## MgV5O12 [P1]
r2SCAN+U results
gap slope with pressure: -15.8 meV/GPa
theoretical gap slope with log volume: 1.97 eV
log moment slope with log volume: 0.23
hydrostatic bulk modulus: 124 GPa

## orthorhombic Hg(OH)F [P2_12_12_1, #19]
r2SCAN results
gap slope with pressure: -85.5 meV/GPa
theoretical gap slope with log volume: 3.63 eV
theoretical least direct gap slope with log volume: 2.18 eV
hydrostatic bulk modulus: 42.4 GPa

## ZnRhF6 [R-3]
r2SCAN results
gap slope with pressure: -21.1 meV/GPa
theoretical gap slope with log volume: 0.71 eV
theoretical least direct gap slope with log volume: 1.02 eV
log moment slope with log volume: 0.04
hydrostatic bulk modulus: 33.7 GPa

## rhombohedral SrZn(SO4)2 [R-3, #148]
r2SCAN results
gap slope with pressure: 76.6 meV/GPa
theoretical gap slope with log volume: -5.06 eV
theoretical least direct gap slope with log volume: -5.76 eV
hydrostatic bulk modulus: 66.1 GPa